First-principles data

[PBEsol] hexagonal C2 Sb1 Sc4 Sn1 (space group P-6m2): density of states within about 0.2 eV of the Fermi level = 0.365 states/eV per atom, shear modulus (Hill average) = 68.39 GPa, Young's modulus (Hill average) = 168.0 GPa, elastic constant C11 = 205.3 GPa, elastic constant C12 = 62.18 GPa, elastic constant C13 = 48.57 GPa
[PBEsol] rhombohedral Ge1 Pd5 (space group R32): density of states within about 0.2 eV of the Fermi level = 0.747 states/eV per atom
[optB86b-vdW] orthorhombic Ca2 Ni1 Pd1 Zn1 (space group Imm2): density of states within about 0.2 eV of the Fermi level = 0.463 states/eV per atom
[HSE06] tetragonal Al4 Hf1 V2 (space group I4/mmm), on the lattice of HfV2Ga4: density of states within about 0.2 eV of the Fermi level = 0.315 states/eV per atom
[PBEsol] orthorhombic Al1 La2 Ni2 (space group Immm): density of states within about 0.2 eV of the Fermi level = 0.798 states/eV per atom
[HISS] tetragonal Ag1 Cu5 (space group P4/mmm), at 10 GPa: density of states within about 0.2 eV of the Fermi level = 0.209 states/eV per atom
[optB88-vdW] hexagonal S1 Y2 (space group P6₃mc), on the lattice of Sc2S: density of states within about 0.2 eV of the Fermi level = 0.600 states/eV per atom
[r2SCAN-L] monoclinic Ag1 Si1 (space group P2₁/m): density of states within about 0.2 eV of the Fermi level = 0.244 states/eV per atom, mean Fermi velocity = 8.857 10⁵ m/s
[r2SCAN] orthorhombic Ag1 Ba1 Pd1 Sr1 (space group Amm2), -1% biaxial strain in the (001) plane: density of states within about 0.2 eV of the Fermi level = 0.482 states/eV per atom, mean Fermi velocity = 5.269 10⁵ m/s, energy relative to the unstrained cell = 1.066 meV/atom, mean in-plane stress, positive in tension = -0.537 GPa
[rMS-RPBEl] tetragonal Ag1 Zn1 Zr4 (space group P4/mmm), on the lattice of Ti4AgZn: density of states within about 0.2 eV of the Fermi level = 0.702 states/eV per atom
[LAK] hexagonal Al1 Hf4 N2 Te1 (space group P-6m2): density of states within about 0.2 eV of the Fermi level = 0.393 states/eV per atom
[HSE06] cubic Au1 Mo1 Zr2 (space group Fm-3m), +2% biaxial strain in the (001) plane: density of states within about 0.2 eV of the Fermi level = 0.738 states/eV per atom, mean Fermi velocity = 4.073 10⁵ m/s, energy relative to the unstrained cell = 9.274 meV/atom, mean in-plane stress, positive in tension = 4.107 GPa